Within r2SCAN meta-GGA, substitutional B on the Ni site in amorphous Ni50Zr50 (site-averaged) (remark: not checked against measurements; a learned potential made the glass; only 2 sites gave a value; sites were chosen for an easy hop of the host's atom) is found to have an E_bind to an adjacent Ni vacancy (> 0 for attraction) of 0.13 eV and an Em into a neighbouring V_Ni of 1.04 eV.

substitutional V on the Ni site in amorphous Ni55W45 (site-averaged) was studied in r2SCAN meta-GGA (remark: not checked against measurements; a learned potential made the glass; only 2 sites gave a value; sites were chosen for an easy hop of the host's atom), where its E_bind to an adjacent Ni vacancy (> 0 for attraction) equals -0.09 eV.

Within PBEsol on r2SCAN geometries, substitutional In on the Ni site in amorphous Ni55W45 (site-averaged) (remark: not checked against measurements; a learned potential made the glass; only 1 site gave a value; sites were chosen for an easy hop of the host's atom) is found to have an E_bind to an adjacent Ni vacancy (> 0 for attraction) of -0.45 eV.

substitutional Hf on the Ni site in amorphous Ni50Zr50 (site-averaged) was studied in RPBE on r2SCAN geometries (remark: not checked against measurements; a learned potential made the glass; some hops differ from the host atom's; only 1 site gave a value; sites were chosen for an easy hop of the host's atom), where its E_bind to an adjacent Ni vacancy (> 0 for attraction) equals 0.11 eV.